a single Hf adatom on Ag(100)
functional: r2SCAN+rVV10
minimum adatom–Ag distance in the ground-state adsorption geometry: 2.72 Å
vertical distance above the outermost atom of the clean surface, at the minimum-energy site: 1.70 Å
Bader charge at the most stable site: 1.07 e
size of the adatom's Hirshfeld spin moment at its lowest-energy binding site: 0.70 μ_B